Simulation summary

compound; case; theory; remark; avg. tail tilt vs. surface normal [°]
bare monoclinic HfO2(001); ordered monolayer of the carboxylic acid C9H18O2 (R-COOH → RCOO* + H*, R = octyl, H* on a surface anion), 2.53 molecules per nm², 2 per cell; rev-vdW-DF2; "this kind of calculation missed its lab check; such tilts were far too large; includes a rearrangement of the surface"; 68